{"compound": "Ag2CdGeTeSe3", "space_group": "Cm", "method": "r2SCAN+rVV10", "volume [Å³/atom]": 27}
{"compound": "orthorhombic SrYNi", "space_group": "Cmcm, orthorhombic", "method": "r2SCAN meta-GGA", "volume [Å³/atom]": 30}